{"compound": "C", "space_group": "Fd-3m", "system": "O on C's site", "method": "DD-RSH-CAM", "distance from the O atom to its nearest neighbour, C (charge -2) [Å]": 1.35, "displacement of the O atom from the lattice site (charge -2) [Å]": 0.46}